Computed values

## Rh₃In₅GaTe in No. 42, (100) face
RPBE results
remark: on (100), C next to Rh, O to Ga and In
barrier to splitting gaseous CO2 in RPBE: 0.98 eV
transition-state energy for splitting CO2 in RPBE: 0.98 eV
energy of CO2's fragments side by side in RPBE: 0.03 eV

## Sr₂LaV₂O₇ in No. 11
r2SCAN meta-GGA results
volume: 12.6 Å³/atom